First-principles data

LAK on r²SCAN geometries gives a Zn atom (bonded to 3 O; to 4 O without the defect; 2.60 Å from the defect) at an O vacancy (charge 0; the missing O was bonded to 1 In, 1 Ga and 1 Zn; nearest metals In at 1.4 Å, Ga at 1.4 Å, Zn at 2.6 Å, Zn at 3.4 Å and Zn at 3.5 Å) in amorphous InGaZnO4 of low density (5.24 g/cm³) (remark: such values missed their lab check; a learned potential made the glass) a ⁶⁷Zn quadrupole coupling constant (C_Q) of 55.3 MHz.